We ran r²SCAN+rVV10 on Tl5Cd8Te5F11 (space group P-4m2) and found that its net magnetic moment μ is 0.00 μB per atom. When vanadium beryllium silicide (V2Be3Si) (space group R-3m) is calculated with r2SCAN, the elastic shear modulus is 183 GPa and the Young's modulus is 414 GPa. When Ag/Si(100) is calculated with r2SCAN, the interfacial energy is 0.939 J m⁻². When a SiTe2(0001)/ε-GaSe(0001) junction is calculated with r²SCAN+rVV10, the shortest interatomic distance across the interface is 4.03 angstrom and the interface dipole is -0.0289 eV. When the InxGa1−xAs (x = 0.375)–Al0.375Ga0.625As0.5Sb0.5 heterointerface grown on In0.125Al0.875As(001) is calculated with HSE06 with spin–orbit coupling, the CBM of Al0.375Ga0.625As0.5Sb0.5 relative to In0.375Ga0.625As is 0.747 eV, the VBM of In0.375Ga0.625As relative to Al0.375Ga0.625As0.5Sb0.5 is -0.306 eV, the calculated energy gap of In0.375Ga0.625As is 0.788 eV and the calculated energy gap of Al0.375Ga0.625As0.5Sb0.5 is 1.23 eV. We ran PBEsol on the (010) surface of Zr3P (space group Pnma) and found that its surface energy σ is 2.00 J m⁻². When SiO2(001) [I-42d] on a monoclinic HfZrO4(001) [ferroelectric hafnia (100)] substrate, coincidence cell 2 is calculated with r²SCAN+rVV10 with HSE06 band edges, the VBM of SiO2 relative to HfZrO4 is -1.52 eV and the CBM of SiO2 relative to HfZrO4 is 0.591 eV. When BaSnO3(100) on an InGaAs2(001) [zincblende (100)] substrate is calculated with r²SCAN+rVV10 with HSE06 band edges, the VBM of BaSnO3 relative to InGaAs2 is -1.85 eV and the CBM of BaSnO3 relative to InGaAs2 is 0.178 eV.